spinel zinc indate in Fd3̄m by MACE-MPA-0 (machine-learned potential) → volume 13 Å³ per atom
NiMg₃O₄ in Pm3̄m by MACE-MPA-0 (machine-learned potential) (remark: not the ground state) → volume 10 Å³ per atom
AlGaO₃ in R3 by RPBE+D3 → volume 10 Å³ per atom
Ni₂PdPtSi₄ in Pm by MACE-MPA-0 (machine-learned potential) → volume 14 Å³ per atom
ZrHfCN in R3m by r2SCAN → volume 12 Å³ per atom
TiV2MoSi8 in Pmm2 by PBE → volume 14 Å³ per atom
TaNbAsP in Imm2 by PET-MAD-S 1.6 (machine-learned potential) → volume 17 Å³ per atom
Co2NiSi6 in I4/mmm by PBE → volume 13 Å³ per atom